DFT results

Crystal, Space group, System, Functional, Remark, Result
β-Ga2O3, C2/m, "Hf on Ga's site next to a vacancy of Ga, on the Ga site with 4 O neighbours at a mean 1.84 Å and the Ga site with 4 O neighbours at a mean 1.84 Å, net spin 2 μB at charge +2 and 1 μB at charge +1", HSE, "one charge is never the lowest (negative U); the pair isn't bound at some charges; the carrier changes its orbital on the way; one vibration describes it poorly; the host also self-traps holes; such barriers missed their lab check, and real ones can be far lower", "activation barrier for capture of a hole at charge +1, Marcus model 0.07 eV"
c-silicon, -, "nitrogen–arsenic defect pair (N_i–As_Si), net spin 0 μB at charge +2 and 1 μB at charge +1", HSE, "one charge is never the lowest (negative U); the pair isn't bound at some charges; other motions may carry the capture; such barriers missed their lab check, and real ones can be far lower", electron capture barrier from Marcus theory (initial charge state +2) 1.25 eV
diamond-cubic germanium, -, "vacancy–arsenic defect pair (V_Ge–As_Ge), net spin 1 μB at charge 0 and 0 μB at charge -1", HISS, "the spin is unsure; a lower electronic state was found; other motions may carry the capture; such barriers missed their lab check, and real ones can be far lower", electron capture barrier from Marcus theory (initial charge state 0) 0.24 eV